Compound; Space group; Case; Method; Energy of substitution [eV]
Hf2Zr2C3N; R-3m; Bi substituting for Hf, 1 in 8; r2SCAN; 7.2